DFT results

At the MACE-MPA-0 (machine-learned potential) level, a neutral silicon-site vacancy (V_Si) (10-fold site) in ZrTiPt₂Si₂ (R3m) (24-site supercell, all Δμ = 0 relative to the elemental phases) shows an E_f of 3.09 eV.

According to r2SCAN+rVV10, a neutral carbon interstitial (Cᵢ) in ZrNb₄CrC₆ (P2/m) (24-site supercell, all Δμ = 0 relative to the elemental phases) (remark: not the ground state; doubtful: it includes the strain energy of another functional's geometry) has an E_f of 3.01 eV.

At the r2SCAN level, a neutral Pt vacancy (site 3 of 4) in Zr2NbPt9 (P4/mmm) (24-atom cell, from the pure elements) shows an E_f of 2.12 eV.

According to HSE06, a neutral lead-site vacancy (V_Pb) (site 2 of 2) in MgPb₃S₄ (R3̄m) (32-site supercell, all Δμ = 0 relative to the elemental phases) (remark: doubtful: it includes the strain energy of another functional's geometry) has an E_f of 2.74 eV.